## RbMoTeO6 (P312), +1% uniaxial strain along [0001], other dimensions held
DFT-r2SCAN results
average nearest-neighbor distance: 2.065 angstrom
minimum first-shell coordination distance d_min of O: 1.948 angstrom
longest center-to-vertex distance in the O coordination polyhedron: 1.977 angstrom

## tetragonal TiWCu (P4/nmm, tetragonal), under biaxial strain of +3.6% in the (110) plane, other dimensions fixed
DFT-r2SCAN results
average nearest-neighbor distance: 2.658 angstrom
minimum first-shell coordination distance d_min of Ti: 2.674 angstrom
longest center-to-vertex distance in the Ti coordination polyhedron: 2.839 angstrom

## orthorhombic ordered Sc0.5Al0.5N (Pmc2_1, orthorhombic), +1.5% strain along the [010] axis, no transverse cell relaxation
DFT-PBEsol results
average nearest-neighbor distance: 1.950 angstrom
minimum first-shell coordination distance d_min of Al: 1.884 angstrom

## trigonal HfZrTiS6 (P3m1, trigonal), uniaxial strain ε = +0.75% along [11-20]
rVV10 results
remark: doubtful: the cells may differ in a second way, such as a distortion that only some of them made, so their differences needn't come from the stated change
average nearest-neighbor distance: 2.517 angstrom
minimum first-shell coordination distance d_min of Ti: 2.413 angstrom
longest center-to-vertex distance in the Ti coordination polyhedron: 2.563 angstrom

## monoclinic TlGaSSe (C2/m, monoclinic), +3% strain along the [100] axis, no transverse cell relaxation
r²SCAN+rVV10 results
average nearest-neighbor distance: 2.547 angstrom
minimum first-shell coordination distance d_min of Se: 2.676 angstrom
longest center-to-vertex distance in the Se coordination polyhedron: 2.830 angstrom

## orthorhombic MgPtPdSi (Pmmm, orthorhombic), in the MgPtPdGe lattice
DFT-r2SCAN results
average nearest-neighbor distance: 2.703 angstrom
average nearest-neighbor distance at the 12-coordinate Si site: 2.800 angstrom

## Al6PAs5 (P3m1), on the lattice of Ga6PAs5
DFT-r2SCAN results
average nearest-neighbor distance: 2.428 angstrom
average nearest-neighbor distance at the 4-coordinate Al site: 2.438 angstrom

## Ga4P2AsSb (I-4), on the lattice of Al4P2AsSb
DFT-r2SCAN results
average nearest-neighbor distance: 2.423 angstrom
average nearest-neighbor distance at the 4-coordinate Ga site: 2.469 angstrom

## Sn3Si5GeC3 (Cm), +3% biaxial strain in the (001) plane, other dimensions held
DFT-r2SCAN results
average nearest-neighbor distance: 2.134 angstrom
minimum first-shell coordination distance d_min of C: 1.905 angstrom
longest center-to-vertex distance in the C coordination polyhedron: 2.309 angstrom

## Pb3SrNb2O9 (P-3m1), on the lattice of Ba3SrNb2O9
DFT-HSE06 results
average nearest-neighbor distance: 2.102 angstrom
mean distance between the Pb site and its first-shell neighbors: 2.851 angstrom

## orthorhombic digallium trisulfide (Ga2S3) (Imm2, orthorhombic), under biaxial strain of +1% in the (001) plane, other dimensions fixed
DFT-r2SCAN results
average nearest-neighbor distance: 2.253 angstrom
minimum first-shell coordination distance d_min of S: 2.206 angstrom
longest center-to-vertex distance in the S coordination polyhedron: 2.330 angstrom

## PtAl5 (P-3m1), on the lattice of NiAl5
DFT-r2SCAN results
average nearest-neighbor distance: 2.679 angstrom
average nearest-neighbor distance at the 6-coordinate Pt site: 2.596 angstrom

## hexagonal YAu2Zn3 (P6/mmm, hexagonal), in the YNi2Zn3 lattice
DFT-r2SCAN results
average nearest-neighbor distance: 2.566 angstrom
average nearest-neighbor distance at the 6-coordinate Au site: 2.492 angstrom

## SnTe2 (R-3m), on the lattice of TiTe2
r²SCAN+D3(BJ) results
average nearest-neighbor distance: 2.908 angstrom
average nearest-neighbor distance at the 6-coordinate Sn site: 2.908 angstrom

## MgCu2GeTe4 (I-42m), +4.5% biaxial strain in the (001) plane, other dimensions held
DFT-r2SCAN results
average nearest-neighbor distance: 2.693 angstrom
minimum first-shell coordination distance d_min of Te: 2.655 angstrom
longest center-to-vertex distance in the Te coordination polyhedron: 2.912 angstrom

## monoclinic WAlO4 (C2/m, monoclinic), shear strain of +3% between the [100] and [010] directions
DFT-HSE06 results
average nearest-neighbor distance: 1.892 angstrom
minimum first-shell coordination distance d_min of Al: 1.884 angstrom
longest center-to-vertex distance in the Al coordination polyhedron: 1.931 angstrom

## tetragonal MgLaZn2Cd (I-4m2, tetragonal), in the MgLaZn2In lattice
DFT-r2SCAN results
average nearest-neighbor distance: 2.752 angstrom
average nearest-neighbor distance at the 4-coordinate Cd site: 2.758 angstrom

## orthorhombic Ta2NbV3Mn6 (Cmmm, orthorhombic), under biaxial strain of +3% in the (010) plane, other dimensions fixed
DFT-r2SCAN results
average nearest-neighbor distance: 2.565 angstrom
minimum first-shell coordination distance d_min of V: 2.541 angstrom
longest center-to-vertex distance in the V coordination polyhedron: 2.592 angstrom

## trigonal ScIrCoO6 (P312, trigonal), in the LaIrCoO6 lattice
DFT-PBEsol results
average nearest-neighbor distance: 1.980 angstrom
average nearest-neighbor distance at the 6-coordinate Sc site: 2.318 angstrom

## tetragonal Mg2Sc2Cu3Zn (P-4m2, tetragonal), in the Mg2Sc2Au3Zn lattice
DFT-r2SCAN results
average nearest-neighbor distance: 2.852 angstrom
average nearest-neighbor distance at the 8-coordinate Cu site: 2.860 angstrom

## monoclinic Sr2Sc2O5 (C2/m, monoclinic), in the Ba2Sc2O5 lattice
DFT-r2SCAN results
average nearest-neighbor distance: 2.138 angstrom
average nearest-neighbor distance at the 7-coordinate Sr site: 2.794 angstrom

## tetragonal TaAgZnIn (P4mm, tetragonal), in the ZrAgZnIn lattice
DFT-r2SCAN results
average nearest-neighbor distance: 2.847 angstrom
average nearest-neighbor distance at the 13-coordinate Ta site: 3.041 angstrom

## GaAl5SbAs5 (P3m1), -4.5% biaxial strain in the (0001) plane, other dimensions held
DFT-HSE06 results
average nearest-neighbor distance: 2.408 angstrom
minimum first-shell coordination distance d_min of Ga: 2.400 angstrom
longest center-to-vertex distance in the Ga coordination polyhedron: 2.420 angstrom

## orthorhombic Y2Pd2Ge (Immm, orthorhombic), in the La2Pd2Ge lattice
DFT-r2SCAN results
average nearest-neighbor distance: 2.831 angstrom
average nearest-neighbor distance at the 15-coordinate Y site: 3.390 angstrom

## trigonal Ti2V3S4Se6 (P3m1, trigonal), in the Ti2Sn3S4Se6 lattice
rVV10 results
average nearest-neighbor distance: 2.551 angstrom
average nearest-neighbor distance at the 6-coordinate V site: 2.561 angstrom

## NbRuSb half-Heusler, under biaxial strain of -3.6% in the (001) plane, other dimensions fixed
DFT-r2SCAN results
average nearest-neighbor distance: 2.605 angstrom
minimum first-shell coordination distance d_min of Ru: 2.605 angstrom
longest center-to-vertex distance in the Ru coordination polyhedron: 2.605 angstrom

## Ag2ScBO4 (I-4), +2.4% shear strain between [100] and [001]
DFT-r2SCAN results
average nearest-neighbor distance: 1.765 angstrom
minimum first-shell coordination distance d_min of B: 1.483 angstrom
longest center-to-vertex distance in the B coordination polyhedron: 1.484 angstrom

## Li2SiF6 (P-31m), on the lattice of Li2TiF6
DFT-r2SCAN results
average nearest-neighbor distance: 1.804 angstrom
average nearest-neighbor distance at the 6-coordinate Si site: 1.712 angstrom

## tetragonal ordered MgS0.2Se0.8 (I4/mmm, tetragonal), under biaxial strain of +1.5% in the (001) plane, other dimensions fixed
DFT-r2SCAN results
average nearest-neighbor distance: 2.674 angstrom
minimum first-shell coordination distance d_min of Se: 2.665 angstrom
longest center-to-vertex distance in the Se coordination polyhedron: 2.788 angstrom

## monoclinic CuBrCl (P2_1/m, monoclinic), in the AgBrCl lattice
rVV10 results
average nearest-neighbor distance: 2.430 angstrom
average nearest-neighbor distance at the 4-coordinate Cu site: 2.450 angstrom

## monoclinic CsAgCdO2 (C2/m, monoclinic), in the CsNaCdO2 lattice
DFT-HSE06 results
average nearest-neighbor distance: 2.392 angstrom
average nearest-neighbor distance at the 4-coordinate Ag site: 2.398 angstrom

## monoclinic VZn5 (P2/m, monoclinic), in the ZrZn5 lattice
DFT-r2SCAN results
average nearest-neighbor distance: 2.680 angstrom
average nearest-neighbor distance at the 12-coordinate V site: 2.793 angstrom